DFT results

| crystal | space group | theory | remark | energy of mixing ΔE_mix (reference states: CsNa₂SbSe₄ and CsNa₂SbS₄, both in space group I-42m) [meV per atom] |
|---|---|---|---|---|
| CsNa2SbSe3S | Cm | HSE06 | doubtful: it includes the strain energy of another functional's geometry | 1.554 |